{"formula": "SrSnV₂O₈", "sg": "C2/c", "case": "Al_Sn defect", "xc": "r²SCAN with HSE06 band edges", "unpaired electrons (charge +1)": 0.00, "unpaired electrons (charge 0)": 1, "unpaired electrons (charge -1)": 0.00}